DFT results

When As2 Ca1 In2 (P6$_{3}$/mmc) is calculated with r²SCAN, the modulus of rigidity (Hill average) is 34.39 GPa, the Hill Young's modulus E$_{H}$ is 84.85 GPa, the C11 is 103.5 GPa, the C12 is 28.30 GPa and the C13 is 28.68 GPa.